{"formula": "triclinic C₂₀H₁₀N₄O₂", "sg": "P-1, no. 2", "case": "pressure: 4 GPa", "xc": "M08-SO", "computed band gap [eV]": 3.99}
{"formula": "rhombohedral C₄Cl₃CoO₄Si", "sg": "R3, no. 146", "xc": "rVV10", "computed band gap [eV]": 3.38}
{"formula": "La3Y2ScO9", "sg": "P3m1", "xc": "DFT-HSE06", "computed band gap [eV]": 4.78}
{"formula": "tetragonal Al₇Ir₂Ca", "sg": "I4/mmm, no. 139", "xc": "r2SCAN+rVV10+SOC", "computed band gap [eV]": 0.00}
{"formula": "orthorhombic Sn₂Cu₂AuNi₃", "sg": "Amm2, no. 38", "xc": "optPBE-vdW", "computed band gap [eV]": 0.00}
{"formula": "monoclinic Cr₂Sc₂CSi₂", "sg": "C2/m, no. 12", "case": "pressure: 4 GPa", "xc": "SCAN+rVV10", "computed band gap [eV]": 0.00}
{"formula": "rhombohedral Rb₂GeSe₂O₈", "sg": "R-3m, no. 166", "xc": "evGW0@r2SCAN", "computed band gap [eV]": 5.51}
{"formula": "trigonal Zn₂LaSrSi₂", "sg": "P-3m1, no. 164", "case": "(0001) biaxial strain, ε = +1.5%", "xc": "sX-LDA", "computed band gap [eV]": 0.00}
{"formula": "triclinic C₄H₂₀Cl₆Ir₂O₆", "sg": "P-1, no. 2", "xc": "DFT (LDA)", "computed band gap [eV]": 1.89}
{"formula": "TiVMo2O6", "sg": "R3", "case": "+1% uniaxial strain along [0001]", "xc": "PBEsol+DMFT", "computed band gap [eV]": 0.00}
{"formula": "tetragonal MgBa₄O₅", "sg": "I4/m, no. 87", "xc": "B3LYP+SOC", "computed band gap [eV]": 4.03}
{"formula": "trigonal Ge₂HgS₂Te", "sg": "P-3m1, no. 164", "case": "pressure: 4.5 GPa", "xc": "r2SCAN+rVV10", "computed band gap [eV]": 0.00}
{"formula": "trigonal Ga₂AlAg₃S₆", "sg": "P31c, no. 159", "case": "uniaxial strain ∥ [11-20]: +1.6%", "xc": "B1WC", "computed band gap [eV]": 2.07}
{"formula": "monoclinic Al₂HfF₈", "sg": "C2/m, no. 12", "case": "with the lattice vectors of HfGa₂F₈", "xc": "MGGAC", "computed band gap [eV]": 3.09}
{"formula": "trigonal Zr₃NbSe₆Te₂", "sg": "P3m1, no. 156", "xc": "PBEsol+DMFT", "computed band gap [eV]": 0.00}
{"formula": "orthorhombic C₁₀H₄F₂O₂Se", "sg": "Pnma, no. 62", "xc": "HSE06+D3", "computed band gap [eV]": 4.22}